Simulation summary

Task: estimate the mTASK result for HgAlGaSe₂ (C2/m).
Answer: hole effective mass mh* harmonically averaged over directions 0.508 m₀

Task: estimate the WC result for Cd₄MgS₅ (R3m).
Answer: hole effective mass mh* harmonically averaged over directions 0.383 m₀

Task: estimate the r2SCAN result for Cd₃HgS₂Se₂ (R3m).
Answer: hole effective mass mh* harmonically averaged over directions 0.205 m₀

Q: What does LDA give for K₂ZrH₆ (P6̄2m)?
A: The hole effective mass mh* harmonically averaged over directions is 2.716 m₀.

Q: What does TASK give for BaSrLa₄Zn₂O₁₀ (I422)?
A: The hole effective mass mh* harmonically averaged over directions is 1.122 m₀.

Task: estimate the LDA result for Pb₂In₂O₅ (P4/mmm).
Answer: hole effective mass mh* harmonically averaged over directions 0.731 m₀, stiffness matrix element C11 144.4 GPa, stiffness matrix element C12 235.4 GPa, stiffness matrix element C13 80.34 GPa and stiffness matrix element C33 144.1 GPa

Q: What does v2-sregTM give for RbAg₂CuS₂ (I4/mmm)?
A: The hole effective mass mh* harmonically averaged over directions is 0.830 m₀.

Task: estimate the r2SCAN result for Mg₂ZnHgS₄ (P4̄2m).
Answer: hole effective mass mh* harmonically averaged over directions 0.602 m₀

Task: estimate the MS1 result for YInGe2O7 (C2).
Answer: hole effective mass mh* harmonically averaged over directions 1.430 m₀

Q: What does PBEsol give for Na₂AgF₃ (Immm)?
A: The hole effective mass mh* harmonically averaged over directions is 1.968 m₀, the Hill-averaged shear modulus GH is 19.61 GPa, the E_VRH is 52.56 GPa, the isotropic Poisson ratio (VRH) is 0.340 and the vL (polycrystal) is 4.289 km/s.

Q: What does LDA give for Ca₂CdSeO₆ (R3̄) (remark: doubtful)?
A: The hole effective mass mh* harmonically averaged over directions is 2.386 m₀.

Q: What does r2SCAN give for Hg₂Mg₂Se₃Te (P4̄m2)?
A: The hole effective mass mh* harmonically averaged over directions is 0.236 m₀.